Calculated properties

Within r2SCAN+rVV10, K(110) on a Hf-terminated SrHfO3(101) substrate is found to have an interface distance d_int of 1.90 angstrom.